DFT results

When TmTl<sub>2</sub>KCl<sub>6</sub> (space group R-3, #148) is calculated with r²SCAN+rVV10, the electron DOS effective mass is 0.81 m_0, the N<sub>c</sub> at 300 K is 1.8e+19 cm^-3, the energy distance from the lowest conduction band to the next is 0.66 eV, the effective mass of a hole (m*<sub>h</sub>) is 3.8 m_0, the hole density-of-states effective mass is 4.3 m_0 and the 300 K effective density of valence-band states N<sub>V</sub> is 2.2e+20 cm^-3.
When Cu<sub>2</sub>TiZr<sub>2</sub>Hf (space group P4mm, #99) is calculated with r2SCAN, the absorptive part of the interband relative permittivity at 0.5 eV is 64, the absorptive part of the interband relative permittivity at 0.75 eV is 52, the absorptive part of the interband relative permittivity at 1 eV is 42, the absorptive part of the interband relative permittivity at 1.25 eV is 32, the absorptive part of the interband relative permittivity at 1.5 eV is 29 and the absorptive part of the interband relative permittivity at 2 eV is 23.
We ran r²SCAN+rVV10 on InTe<sub>3</sub> (space group Cmcm, #63) and found that its density of states at the Fermi energy including spin-orbit interaction is 0.36 per eV per atom.
We ran r2SCAN on V5Fe6Al (space group Immm) and found that its V<sub>zz</sub> at the Al nucleus is 0.29 ×10²¹ V/m², its η<sub>Q</sub>(Al) is 0.90, its Al NQCC (absolute value) is 1.03 MHz and its highest zero-field quadrupole resonance frequency of the Al nuclei is 0.278 MHz.